{"formula": "second transition state of aqueous HF etching of the Si–C bond in Si(OH)₃–CH₃ (cluster model of low-k SiCOH)", "case": "1 further explicit water, etchant at 1 mol/L, associative path; at this point: Si-C breaks and H transfer", "xc": "B3LYP-D4/C-PCM", "Si-C distance (bond to the leaving group) [Å]": 2.047, "magnitude of the imaginary frequency [cm-1]": 1212}
{"formula": "reactant complex of the gas-phase reaction Ru(C2H5)Cp(CO)2 + Si(CH3)(OSiH3)3 → Ru(C2H5)(CH3)(CO)2 + Si(OSiH3)3(cyclo[CHCHCHCHCH])", "case": "singlet; second reactant: a molecular model of a methyl; surface modeled: a low-k organosilicate", "xc": "ωB97X-D3(BJ)", "Si-C distance (bond that the reaction forms) [Å]": 4.11, "Si-C Mayer bond order (bond that the reaction forms)": 0.00}
{"formula": "the first transition state in the aqueous oxidation of the Si-C bond of Si(OH)2F-CH2SiH3 (a cluster model of SiC or SiCO) by H2O2", "case": "3 further explicit waters, etchant at 1 mol/L, multistep oxidation; at this point: Si-O forms and H transfer", "xc": "B3LYP-D4/C-PCM", "Si-C distance (bond to the leaving group) [Å]": 1.864, "magnitude of the imaginary frequency [cm-1]": 419, "Si-O distance (forming bond) [Å]": 1.947, "angle between the forming bond and the bond to the leaving group [degrees]": 86}
{"formula": "the intermediate in the aqueous cleavage of the Si-C bond of SiF3-C6H5 (a cluster model of a low-k film, as made or after a plasma) by acid hydrolysis with H3O⁺", "case": "3 further explicit waters, etchant at 1 mol/L, associative path; at this point: adduct", "xc": "B3LYP-D4/C-PCM", "Si-C distance (bond to the leaving group) [Å]": 1.850, "Si-O distance (new bond) [Å]": 1.994, "angle between the new bond and the bond to the leaving group [degrees]": 91}